| Compound | Case | Theory | Remark | σ_xx of the identically strained bulk (x ∥ 3.85 Å in-plane lattice vector, tensile > 0) [GPa] | σ_yy of the identically strained bulk (in-plane y ⊥ 3.85 Å lattice vector, tensile > 0) [GPa] | in-plane shear stress along the 3.85 Å cell axis (absolute value, bulk reference at the same strain) [GPa] | σ_surf along the 3.85 Å cell vector (tension-positive convention) [N/m] | Surface stress τ transverse to the 3.85 Å unit-cell edge (τ > 0 tensile) [N/m] | Magnitude of the surface shear stress along the 3.85 Å cell edge [N/m] |
|---|---|---|---|---|---|---|---|---|---|
| unsupported (0001)-oriented slab of 4 cation layers from the P-3m1 hexagonal polymorph of La2O3 | indices based on a 3.9 × 3.9 × 6.1 Å unit cell, -2% in-plane biaxial strain, no adsorbates | r2SCAN+rVV10 | not checked against measurements | -5.07 | -5.05 | 0.01 | 2.86 | 2.87 | 0.01 |